DFT results

At the LDA level, hexagonal As1 Bi2 In2 Lu1 (P-6m2) (pressure: 1 GPa) shows a DOS near EF (about ±0.2 eV) of 0.066 states/eV per atom. At the revPBE+D3(BJ) level, trigonal B1 In2 Sb3 (P-3m1) shows a DOS near EF (about ±0.2 eV) of 0.441 states/eV per atom.